V$_{2}$CuGa (P2$_{1}$/m, no. 11) was studied in PBEsol, where its bulk modulus equals 163 GPa. Zr$_{6}$Mn$_{7}$ (R$\bar{3}$m, no. 166) was studied in MACE-MPA-0 (machine-learned potential), where its bulk modulus equals 96 GPa.